DFT results

BiNa$_6$Sb (P$\bar{6}$m2) by PBEsol → E$_{form}$ -0.40 eV per atom
O$_4$TaV (P$\bar{4}$m2) by r2SCAN → E$_{form}$ -2.83 eV per atom
SiIn (I-4m2) by PBE → E$_{form}$ 0.43 eV per atom
Cs2LiAsBr6 (P4/mmm) by PET-MAD-S 1.6 (machine-learned potential) → E$_{form}$ -1.47 eV per atom
In$_2$SSe (P$\bar{6}$m2) by MACE-MPA-0+D3(BJ) (machine-learned potential) → E$_{form}$ -0.55 eV per atom
CoFe (R$\bar{3}$m) by PBE+rVV10L (remark: doubtful: it includes the strain energy of another functional's geometry) → E$_{form}$ 0.07 eV per atom
Dy$_4$Fe$_7$P$_2$ (Pbam) by PBE → E$_{form}$ -0.26 eV per atom
S$_4$SnW (P3m1) by LDA (remark: doubtful: it includes the strain energy of another functional's geometry) → E$_{form}$ -0.48 eV per atom
B$_2$CoHf (I$\bar{4}$m2) by SevenNet-l3i5 (machine-learned potential) (remark: doubtful: it relaxed to a cell whose proportions differ from the given one's by over 8%) → E$_{form}$ -0.48 eV per atom
B$_2$NSb (P$\bar{6}$m2) by PET-OMAD-S (machine-learned potential) (remark: doubtful: it includes the strain energy of another functional's geometry) → E$_{form}$ 1.58 eV per atom
GeS$_8$SiSn$_2$ (Pmmm) by r2SCAN → E$_{form}$ -0.20 eV per atom
Ca$_2$O$_4$Ru (Cmce) by revPBE (remark: doubtful: it includes the strain energy of another functional's geometry) → E$_{form}$ -1.93 eV per atom
ZnGeN2 (P-6m2) by LDA → E$_{form}$ 0.41 eV per atom
Cd$_6$SSe$_3$Te$_2$ (P3m1) by PBEsol → E$_{form}$ -0.48 eV per atom
MoS$_6$SnTi (Cm) by PBEsol (remark: doubtful: it includes the strain energy of another functional's geometry) → E$_{form}$ -0.78 eV per atom
Pb6S5Te (P3m1) by PBE (remark: doubtful: it includes the strain energy of another functional's geometry) → E$_{form}$ -0.42 eV per atom